orthorhombic Cs$_{4}$Au$_{2}$PAs [Amm2, No. 38]
functional: DFT-r2SCAN
mean electron effective mass: 0.42 m_e

orthorhombic InGaB$_{2}$As$_{4}$ [Amm2, No. 38]
functional: DFT-r2SCAN
remark: doubtful: the gap is so narrow that the bands may be inverted
mean electron effective mass: 0.23 m_e